Computed values

optB86b-vdW on r2SCAN geometries gives Ruᵢ diffusion in TiAlN₂ (I4₁/amd, #141) (ordered alloy) (remark: not checked against measurements) an E_m along [100] of 1.53 eV, a barrier to long-range 3D migration of 1.62 eV and a solution energy at the highest saddle point, relative to bulk Ru of 10.50 eV.
transition-state theory on r2SCAN+rVV10 gives the reaction Ru(tmm)(CO)3 → C7H5O3Ru* + H* (by C-H scission; Ru(tmm)(CO)3 = tricarbonyl(trimethylenemethane)ruthenium) at a full inhibitor layer of 3-hexyne (bound by hexyne → C6H9* + ½ H2; 3.4 per nm²) on bare W(110) (1.48 nm² cell, gas at 10 Pa) (remark: not checked against measurements; the top may be a constrained point on the way into the layer; with estimated vibrations) a log10 of the attempt frequency for reaction from the adsorbed state in s⁻¹ at 250 °C of 10.3 and a log10 of the forward rate constant from the adsorbed state (s⁻¹) at 250 °C of -17.6.
r2SCAN+rVV10 gives one He atom in GeS₂ glass (remark: not checked against measurements; a learned potential made the glass; in some cells a lower path may be missing) a median activation energy of permeability for 5 model cells (peak of the lowest-barrier path across the glass, gas-phase reference) of 0.26 eV, a median ZPE-corrected permeation barrier over 5 cells, from the free gas to the highest point of the easiest path through the amorphous network of 0.29 eV, a median diffusion barrier over 5 cells (highest point on the lowest-barrier path through the glass, relative to the lowest-energy site) of 0.29 eV and a ZPE-corrected diffusion barrier (highest point on the lowest-barrier path through the glass, relative to the most stable site, median of 5 cells) of 0.30 eV.
transition-state theory on r2SCAN+rVV10 predicts that the reaction HfCl4 → HfCl3* + Cl* on Co(0001), with a full layer of H in fcc hollows (0.84 nm² cell, gas at 10 Pa) (remark: this method missed its lab check on sticking probabilities; a higher saddle may lie on the way; another reaction may be faster) has an Arrhenius E_a of the reaction from the adsorbed state at 250 °C of 0.67 eV, a log10 of the attempt frequency for reaction from the adsorbed state in s⁻¹ at 250 °C of 11.4, a log10 of the forward rate constant from the adsorbed state (s⁻¹) at 250 °C of 4.9, a log10(k_rev/s⁻¹) at 250 °C of 11.3 and a log10(r_fwd / s⁻¹) per site at 250 °C, reverse reaction neglected of -3.4.
PBEsol predicts that Ru2/Ru(0001) (most stable configuration found, no reaction with the surface) (remark: the same calculation in r2SCAN+rVV10 missed its lab check) has a cluster binding energy per atom vs. separated adatoms on the surface (positive = bound) of 0.17 eV, an energy required to detach a single atom from the cluster onto the bare surface as an isolated adatom of 0.34 eV, an E/atom above the bulk metal of 1.36 eV and an E_bind per atom, free-atom reference (positive = stable) of 6.41 eV.
ωB97M-V/SMD//B3LYP-D4 predicts that the first transition state in the aqueous cleavage of the Ti-O bond of Ti(OH)3-OTi(OH)3 (a cluster model of TiO2) by HF2⁻ (3 further explicit waters, etchant at 1 mol/L, a path on which the metal first binds the new group; at this point: Ti-F forms and H transfer) has a Ti-O Wiberg bond order (bond to the leaving group) of 0.90, an intrinsic atomic orbital partial charge on the central titanium atom of 1.49 e, a leaving O atom charge (IAO) of -0.76 e and a Wiberg bond index (WBI) for the incipient Ti–F bond of 0.07.
RPBE//rev-vdW-DF2 gives the reaction Si(CH3)2(N(C(CH3)(NCH3))(CH3))* → Me-amd* + Si(CH3)2* on Cu(111) (Me-amd: N,N'-dimethylacetamidinate) a transition-state energy relative to the adsorbed reactant of 0.65 eV.
r2SCAN-D4//ωB97X-D3(BJ) predicts that gaseous Nb(O)Me2⁻ (triplet, anion of: dimethyloxoniobium) (remark: a ground state's spin is unsure) has a ΔE(triplet → singlet) excluding zero-point energy of 0.12 eV.
optB88-vdW//rev-vdW-DF2 gives Rh(CH₂CHCH₂)₃(g) + Al(CH₃)₃(g) → RhAl(s) + 2 CH₃CHCH₂(g) + 3 C₂H₄(g) (remark: this method missed its lab check, putting depositions too far uphill) a ZPE-uncorrected reaction energy (electronic energies only) of -1.79 eV, a ΔG_rxn (200 °C, each gas at 1 bar) of -3.93 eV, a ΔG_rxn (300 °C, each gas at 1 bar) of -4.36 eV and a ΔG_rxn (400 °C, each gas at 1 bar) of -4.77 eV.
PW6B95-D3(BJ)//ωB97X-D3(BJ) gives the gas-phase reaction CH3C(O)OH + SiF(OSiH3)3 → HF + Si(OSiH3)3(OC(O)(CH3)) (second reactant: a molecular model of a fluoride; surface modeled: silica) (remark: not checked against measurements) a 298 K activation enthalpy for the singlet channel measured from the separated-reactant asymptote of 49.0 kJ mol⁻¹.
r2SCAN gives an O atom (bonded to 3 In and 1 Zn; 3.17 Å from the defect) at an O vacancy (charge 0; the missing O was bonded to 3 In and 1 Zn; nearest metals In at 1.8 Å, In at 2.0 Å, Zn at 2.1 Å, In at 2.6 Å and Ga at 3.3 Å) in In-Ga-Zn oxide (amorphous, 2:1:1 metal atomic ratio) (remark: such values missed their lab check; a learned potential made the glass) a ¹⁷O quadrupolar coupling constant C_Q of 2.23 MHz and a quadrupolar asymmetry of 0.35.
ωB97M-V/C-PCM//B3LYP-D4 gives Si–N bond cleavage in Si(OH)₃-NHCH₃ (a cluster model of SiCN) by H₃PO₄ in aqueous solution (3 added explicit waters, c(etchant) = 1 mol/L, along the associative path) (remark: this method missed its lab check; the change with temperature is unreliable; ωB97M-V's Si-N barriers are far below those from measured etch rates) a base-10 logarithm of the per-bond Eyring rate in s⁻¹ at 80 °C and an etchant concentration of 1 mol L⁻¹ of 9.5 and a base-10 logarithm of the per-bond Eyring rate in s⁻¹ at 160 °C and an etchant concentration of 1 mol L⁻¹ of 10.3.
LAK on r2SCAN geometries predicts that an In atom (bonded to 6 O; to 5 O without the defect; 3.42 Å from the defect) at an O vacancy holding one H (charge +1; as H on metal; the missing O was bonded to 4 In; nearest metals In at 1.8 Å, In at 2.6 Å, In at 2.6 Å, In at 3.6 Å and In at 3.6 Å) in In₂O₃ in the amorphous phase (remark: such values missed their lab check, which had only other elements; a learned potential made the glass; includes a lasting rearrangement of the glass) has a ¹¹⁵In nuclear quadrupole coupling constant (C_Q) of 343 MHz.
HSE06 predicts that a Si dangling bond (backed by two O and one Ge) with added F near the interface of SiO2 on Ge(001) (distance from interface 2 into the amorphous SiO₂: 1.1 Å) (remark: one site in one model; shallow levels aren't counted; a lower structure may be missing) has a stable charge state throughout the Ge band gap of 0.00 e.
binary-encounter-Bethe (BEB) theory on Hartree-Fock orbitals with an ωB97M-V threshold gives gaseous SeMe2 (name: dimethylselenium) (remark: not checked against measurements) a maximum total EI cross section of 10.4 Å² and an electron energy E_max at peak ionization cross section of 65 eV.
transition-state theory on rev-vdW-DF2//r2SCAN+rVV10 predicts that the reaction MoOF4 → MoOF3* + F* at a full inhibitor layer of (dimethylamino)trimethylsilane (bound by SiMe3(NMe2) → SiC5H14N* + ½ H2; 2.0 per nm²), less one molecule per cell, on Mo (110), bare (surface cell area 1.54 nm², p = 10 Pa) (remark: not checked against measurements; an upper limit; with estimated vibrations) has a decadic logarithm of the reaction probability per incident molecule at 400 °C of 0.0.
scalar-relativistic LDA predicts that an isolated pair of neutral F and I atoms (lowest electronic state found, head-on collision, by centre-of-mass energy) (remark: not checked against measurements) has a closest-approach distance at 1000 eV of 0.4877 Å and a closest-approach distance at 3000 eV of 0.3211 Å.
harmonic transition-state theory on r2SCAN+rVV10//rev-vdW-DF2 predicts that the reaction CHCCH* → CHC* + CH* on Ni/Si-terminated NiSi(111) precovered with 10.4 Si per nm² (1.16 nm² cell) (remark: the same calculation in rev-vdW-DF2 missed its lab check on clean surfaces' barriers; the surface itself rearranges) has a log10(k_1/s⁻¹), forward step, T = 200 °C of -9.5, a log10(k_1/s⁻¹), forward step, T = 300 °C of -5.4, a log10(k_1/s⁻¹), forward step, T = 400 °C of -2.6 and a base-10 logarithm of the per-site reverse rate constant in s⁻¹ at 300 °C and unit coverages of -9.6.
r2SCAN+rVV10 predicts that the etch step *PtF2 + *F → PtF3(g) (the Pt is an adatom, and takes F from the terrace) on Pt(111) with a terrace F coverage of 0.9 nm⁻² (simulation cell with a 1.07 nm² cross-section parallel to the surface) (remark: not checked against measurements; its electronic state is in doubt; the open-shell product is less sure) has an energy of reaction with the products at infinite separation of 3.57 eV and a reaction energy of the product desorption step of 3.87 eV.
transition-state theory on ωB97M-V//r2SCAN+rVV10 predicts that the ligand transfer O* + SiF4 → O-SiF3* + F*, which hands F to a top Mo atom (originally bonded to 6 O) on bare α-MoO3(010) (1.29 nm² cell) (remark: not checked against measurements; a lower path may exist; the slab may be too thin) has a log10 r (r in s⁻¹ per free site) from the gas phase at 1 Torr, 150 °C of -12.9, a log10 r (r in s⁻¹ per free site) from the gas phase at 1 Torr, 250 °C of -10.2, a log10 r (r in s⁻¹ per free site) from the gas phase at 1 Torr, 350 °C of -8.4, a base-10 logarithm of the forward rate constant in s⁻¹ at 150 °C, with the adsorbed state as the initial state of -5.3, a base-10 logarithm of the forward rate constant in s⁻¹ at 250 °C, with the adsorbed state as the initial state of -2.1 and a base-10 logarithm of the forward rate constant in s⁻¹ at 350 °C, with the adsorbed state as the initial state of 0.0.
r2SCAN+rVV10 predicts that a Ge dangling bond (backed by two Ge and one O) near the interface of HfO2 on Ge(001) (0.4 Å into the Ge from interface 2, the lower (001) face of Ge against HfO2, total charge 0, reaction: Ge• + H2 → Ge-H + H) (remark: one path at one site in one model; the released atom ends up bonded, not free; not checked against measurements) has a reaction energy from isolated reactants to isolated products of 1.59 eV.
r2SCAN predicts that Si at the coincidence-site interface formed by Ru(0001) and wurtzite-type AlN(000-1) with N termination (substitutional at the Ru site under greatest compression, 0.76 nm² per solute, 4:3 supercell matching, rotation 30°, in-plane strain in AlN of 0.5% and 0.5%) (remark: not checked against measurements; an idealized interface, with no sites tried inside the AlN) has a segregation energy ΔE_seg from a bulk Ru substitutional site (negative if bound) of 0.15 eV.
r2SCAN predicts that Na on Ga's site at the threading mixed (a+c) dislocation in GaN (P63mc) (Burgers vector 1/3⟨11-23⟩, line along [0001], glide plane (1-100), lowest core structure found, one defect per 10.4 Å of line) (remark: this method missed its lab check in Si; may not be converged with the cell's size) has a segregation energy from the bulk (charge state -2) to the dislocation core (charge state 0), Fermi level at mid-gap, sign chosen so that positive means attraction of 2.75 eV, an E_b to the dislocation (q = +1, E_b > 0 attractive) of 4.49 eV, an E_b to the dislocation (q = 0, E_b > 0 attractive) of 3.80 eV, an E_b to the dislocation (q = -1, E_b > 0 attractive) of 3.02 eV and an E_b to the dislocation (q = -2, E_b > 0 attractive) of 2.41 eV.
r2SCAN + SOC predicts that LaIrGe (I4₁md, #109) (cell and coordinates from the r²SCAN meta-GGA) has a ⟨v_F⟩ of 3.61 ×10⁵ m/s.